First-principles data

crystal & space group & method & temperature from which it is stable by SCPH in a potential corrected to r2SCAN+U [K] & anharmonicity σ, without zero-point motion, at 600 K by SCPH in a potential corrected to r2SCAN+U & static frequency of the softest mode that doubles the cell at 600 K by SCPH in a potential corrected to r2SCAN+U [cm⁻¹] & static frequency of the lowest optical mode at Γ at 600 K by SCPH in a potential corrected to r2SCAN+U [cm⁻¹] & static frequency of the lowest optical mode at Γ, if it's polar, at 600 K by SCPH in a potential corrected to r2SCAN+U [cm⁻¹] & lowest static frequency in the superlattice at 600 K by SCPH in a potential corrected to r2SCAN+U [cm⁻¹] \\
\hline
monoclinic KNbWO₆ & P2 & self-consistent phonons (a learned potential corrected by r2SCAN+U, on DFT's structure as the potential relaxed it when warm) & 0.0 & 0.32 & 52 & 70 & 70 & 52 \\